First-principles data

1. TlCeZnTe₃ (space group Cmcm): HSE calculated bandgap 2.24 eV